Simulation summary

Formula, Symmetry, Case, Theory, Remark, Static k value, lab value
Sr₂CuO₂Cl, R3̄m, -, DFT-PBEsol, -, 7.9, -
KTlI₂, R3m, -, DFT-r2SCAN, -, 9.3, -
InGaB₂N₄, I4̄2m, -, DFT-PBEsol, -, 13.6, -
Sc₂S₃ (discandium trisulfide), R3̄c, "(112̄0) biaxial strain, ε∥ = +1.6%, ε⊥ = 0", DFT-r2SCAN, -, 22.5, -
K₂PdTe₂, Immm, -, DFT-r2SCAN, doubtful, 10.7, -
Rb₂NaRhH₆, P3̄m1, -, DFT-PBEsol, -, 6.3, -
BeZn3S4, P-43m, -, DFT-PBEsol, -, 8.7, -
Au₄H₄SeS₃, Cm, -, r²SCAN+D3(BJ), -, 6.6, -
ZnSe (zinc monoselenide), R3m, -, DFT-PBEsol, doubtful, 10.2, ZnSe (F-43m): static permittivity = 9.2 (300 K)
Ca₂BrCl₇, P1, -, DFT-PBEsol, -, 11.5, -
Mg2SiO4, P-3m1, +2.4% uniaxial strain along [11-20], DFT-PBEsol, -, 8.5, "unstrained Mg2SiO4 (forsterite, Pnma): static permittivity = 6.2 (298 K)"
KAgGa₂S₄, I4̄2m, -, DFT-r2SCAN, -, 8.6, -
BaTa₂O₆ (barium metatantalate), P4/mmm, -, DFT-PBEsol, -, 102.1, "BaTa2O6 (phase not stated): static permittivity = 22 (film, sputtered)"
Mg₂BeS₃, Cc, -, DFT-PBEsol, -, 7.3, -
K₂TaNbO₆, Imm2, "(010) biaxial strain, ε∥ = +2%, ε⊥ = 0", DFT-r2SCAN, -, 62.9, "KTa0.50Nb0.50O3 (alloy): static permittivity = 290 (at 12.5 GHz, 350 nm film on R-plane sapphire, resonant cavity)"
Sn₂SeS₃, R3̄m, "(0001) biaxial strain, ε∥ = +2.4%, ε⊥ = 0", DFT-r2SCAN, doubtful, 13.8, -
RbLiHfF₆, P312, -, DFT-r2SCAN, -, 5.6, -
CsMgH₃, R3̄m, -, DFT-r2SCAN, -, 7.9, -
Rb2PdS2, Immm, on the lattice of K2PdS2, DFT-PBEsol, -, 8.4, -
Bi₂SiO₅ (bismuth metasilicate), Cmc2₁, "uniaxially strained by -3% along [100], zero transverse strain", DFT-PBEsol, -, 31.5, "unstrained Bi2SiO5 (orthorhombic, Cmc21): static permittivity = 30"
CsGeO₆I, P312, lattice parameters set to RbGeO₆I values, DFT-r2SCAN, -, 6.6, -
AlTaO₄ (aluminum orthotantalate), F4̄3m, lattice parameters set to GaTaO₄ values, r²SCAN+D3(BJ)-ATM, -, 3.6, -
zinc-blende beryllium telluride, -, -, DFT (LDA), -, 8.5, -
BaMgZrSe₄, P4/nbm, "(001) biaxial strain, ε∥ = +2.4%, ε⊥ = 0", DFT-PBEsol, -, 8.7, -
Ca₃Zn₃Bi₂SbH₃, R3, -, DFT-r2SCAN, -, 23.8, -
RbBe₂F₅, C2, [001]–[010] shear strain: +2.25%, DFT-PBEsol, -, 5.2, -
33R-carborundum, -, -1% (112̄0) biaxial strain, DFT-PBEsol, -, 10.5, "unstrained SiC (6H, P63mc): static permittivity = 10.2 (low frequency)"
Y₃GaAl₂N₆, P3m1, -, DFT-PBEsol, -, 12.6, -
Ag2ZrF6, P-31m, -, DFT-r2SCAN, -, 8.5, -
Ba₂LuPO₆, Fm3̄m, -, DFT-PBEsol, -, 20.5, -
Cs₅AuO₂Te, P4/mmm, -, DFT (LDA), doubtful, 10.6, -
CdSb₂, Pna2₁, -, DFT-PBEsol, doubtful, 15.8, -